DFT results

| crystal | space group | method | formation energy [eV per atom] |
|---|---|---|---|
| yttrium heptatantalate | P-6c2, no. 188 | r2SCAN | -3.20 |
| GaCrO3 | C2/c, no. 15 | r2SCAN+U | -2.18 |
| Ni2Mn3O8 | C2/m | r2SCAN+U+rVV10 | -1.66 |
| NbPt2 | Immm | PBEsol | -0.73 |